DFT results

Compound	Symmetry	Case	Functional	Remark	Vacuum work function [eV]
HfMoSn3Se10	Cm	sheet, 2 layers	r²SCAN+rVV10	-	5.7
Zn6Y2Ge3	#189	(10-10)-oriented surface, film thickness 12.9 Å	r²SCAN+rVV10	-	3.9
PtPd3	I4/mmm	(100) surface, 5.8 Å film	mBEEF	-	5.3
InAuLa	#62	(010)-oriented surface, film thickness 9.6 Å	PBEsol	-	3.6
SnWS2Se2	#8	sheet, 1-layer	r²SCAN+SOC	doubtful	5.8
Ag2V3	#139	(110)-oriented surface, film thickness 6.4 Å	HSE06	-	4.3
Mg4In3Ga	P4/mmm	(110) surface, 11.3 Å film	r2SCAN	-	4.0
lacunar spinel GaTi4S8	-	(001)-oriented surface, film thickness 4.9 Å	LDA	-	4.9
AlCuIrRu	#99	(110)-oriented surface, film thickness 4.0 Å	r²SCAN+D3(BJ)	-	4.9
Ru2HfGe	#225	(110)-oriented surface, film thickness 6.6 Å	HSE06	-	4.2
TaTe3	#11	sheet, 2L	r²SCAN+D3(BJ)	-	4.5
SnAu2Lu2	#136	(101)-oriented surface, film thickness 10.5 Å	PBEsol	doubtful: this method may have relaxed the cell to another structure than the given one	3.6
In2AuPd	#123	(110)-oriented surface, film thickness 9.4 Å	HSE06	doubtful: the k-mesh, or the interpolation on it, may be too coarse	4.4
Mn3Ta2Si	#194	(10-10)-oriented surface, film thickness 12.5 Å	r2SCAN	doubtful	4.6
NiPt6Mn2	#69	(010)-oriented surface, film thickness 11.3 Å	SOGGA	not the ground state	5.3
MoW2Nb	#225	(110)-oriented surface, film thickness 4.5 Å	PBEsol	-	4.5
NiCoGe	#26	(110)-oriented surface, film thickness 10.0 Å	PBEsol	-	4.8
SnAg3La4	#139	(100)-oriented surface, film thickness 8.1 Å	HSE06	-	3.1
NbYSi	#139	(100)-oriented surface, film thickness 7.9 Å	r2SCAN	-	3.5
Nb2Zr3N5	#12	(110)-oriented surface, film thickness 12.0 Å	r2SCAN	-	3.5
SnCo2Ge	#14	(001)-oriented surface, film thickness 5.4 Å	HSE06	doubtful	4.3
In4SbTe3	#139	(100)-oriented surface, film thickness 9.2 Å	HSE06	doubtful	4.4
Ta2NbV2C5	#139	(110)-oriented surface, film thickness 8.7 Å	HSE06	-	3.7
MgZr3Pt2PdAl2	Amm2	(010) surface, 6.2 Å film	PBEsol	-	3.8
SrAu4CuGa2	R-3m	(10-10) surface, 6.3 Å film	HSE06	-	3.9
Sn2AgMgSr	#119	(100)-oriented surface, film thickness 11.5 Å	BEEF-vdW	-	3.9
Ni7Zn3	C2/m	(010) surface, 5.4 Å film	PBEsol	-	4.9
Ca2LaIr	Pnma	(100) surface, 11.3 Å film	HSEsol	-	3.0
NbPtCu	-	(11-20) film, about 9 Å thick	r2SCAN	-	4.7
NbLaPO	#129	(100)-oriented surface, film thickness 12.0 Å	LDA	-	3.6
TiPt4	-	(001) film, about 14 Å thick (on the ordered crystal's own axes)	r2SCAN	-	4.8
Nb5Se4	#87	(110)-oriented surface, film thickness 20.9 Å	r2SCAN	-	3.7